Calculated properties

* Cu2In (0 0 1) (Cmcm, orthorhombic), 8.5 Å thick: GGA-PBEsol computed bandgap energy 0.0 eV
* Ba2HfSe4 (P21/m), Lu substituting for Hf, 1 in 4: r2SCAN+rVV10 (remark: doubtful) substitution energy E_sub 0.8 eV
* Sn7Ge6Si3 (P3m1, trigonal), Sb_Sn center (site 5 of 7), 1 in every 21 substituted: GGA-PBEsol mean density of states in a window of roughly ±0.4 eV centred on E_F 0.211 states/eV per atom
* YScCu (P31m, trigonal), V_Cu^{×} center (3-fold site), cell size N_atoms = 27: HSE mean density of states in a window of roughly ±0.4 eV centred on E_F 0.556 states/eV per atom
* Co2HfSi2 (I4/mmm), Al substituting for Si, 1 in 10: HSE substitution energy E_sub 1.1 eV
* Ba2ZrSnO6 (Fm-3m, cubic), Ga_Sn center, 1 in every 4 substituted: MACE-MPA-0 (machine-learned potential) substitution energy E_sub 1.0 eV
* Cs2PoAt6 (1 1 1) (Fm-3m, cubic), 13.8 Å thick: HSE E_vac − E_VBM 6.0 eV
* NbNiSi (0 0 1) (Pnma, orthorhombic), 3.5 Å thick: SG4 (remark: doubtful: it includes the strain energy of another functional's geometry) surface energy per unit area 2.8 J/m^2
* RaSnF6 (R-3), (11-20) surface, 3.8 Å film: GGA-PBEsol average nearest-neighbor distance 2.068 angstrom, vertical distance between the film's topmost and bottommost nuclei 2.664 angstrom, separation of the closest pair of atoms 1.977 angstrom
* RbH2SeI (Pmma, orthorhombic), S_I center, 1 in every 8 substituted: DD-r2SCANH computed widest band gap in the vicinity of the Fermi level 3.561 eV, total spin magnetic moment of the cell 1 μ_B, largest single-site spin moment (m_max) 0.221 μ_B
* V, (0001) film, about 11 Å thick, with Nb for the outermost V: HSE mean density of states in a window of roughly ±0.2 eV centred on E_F 1.109 states/eV per atom
* Cu3P2O8 (R3), Ge substituting for P (site 2 of 2), 1 in 4: r2SCAN-L (remark: not the ground state) total spin magnetic moment of the cell 3 μ_B, largest single-site spin moment (m_max) 0.618 μ_B